First-principles data

Cu$_{4}$AlGa$_{3}$Te$_{8}$ in P1 was studied in r2SCAN meta-GGA (remark: doubtful: it includes the strain energy of another functional's geometry), where its formation energy per atom equals -0.3 eV atom⁻¹. Within HSE06 hybrid DFT, Hf2Nb3Te4 in Cm (+2.4% shear strain between [001] and [010]) is found to have a calculated VBM–CBM gap of 0.0 eV. Within r2SCAN meta-GGA, SrCu$_{2}$GeO$_{4}$ in I$\bar{4}$2m is found to have a formation energy per atom of -1.7 eV atom⁻¹. Within WC, Fe14AlPb in Cmmm is found to have a N(E) within ~0.4 eV of E$_{F}$ of 0.968 states/eV per atom, a spin polarization near the Fermi level of -2.05 % and a max. atomic spin moment m$_{s}$ of 2.290 μB. Within DFT-LDA, Au$_{2}$HfSSe$_{2}$ in C2/m (remark: doubtful: it includes the strain energy of another functional's geometry) is found to have a formation energy per atom of -0.5 eV atom⁻¹. CdPtSi in Pnma was studied in r2SCAN meta-GGA, where its atomic volume equals 17 Å³ per atom. Within r2SCAN meta-GGA, LuGaSn2 in P4/nmm is found to have a bulk modulus K of 66 GPa. PtRhNiAl$_{3}$ in P4mm was studied in SevenNet-l3i5 (machine-learned potential), where its formation energy per atom equals -0.9 eV atom⁻¹. Li$_{5}$PSe in P4/mmm (in the Li$_{5}$PS lattice) was studied in r2SCAN meta-GGA, where its calculated lowest direct band-gap energy E$_{dir}$ equals 2.571 eV. Within HSE06 hybrid DFT, CoPSe (cobalt phosphoselenide) in P2$_{1}$/c (at 3 GPa) is found to have a calculated lowest direct band-gap energy E$_{dir}$ of 1.561 eV. Within r2SCAN+D3(BJ), GaSb$_{3}$S$_{3}$Te$_{3}$ in Pm (uniaxial ε_[010] = -1.5%, ε$_{⊥}$ = 0) is found to have an E$_{strain}$ of 2.060 meV/atom and a stress along the uniaxial loading direction (positive for tension) of -1.554 GPa. BaAg$_{4}$Sn in F$\bar{4}$3m was studied in PET-OMat-S (machine-learned potential), where its lowest ω$_{opt}$(Γ) (< 0 if imaginary) equals 52.27 cm⁻¹.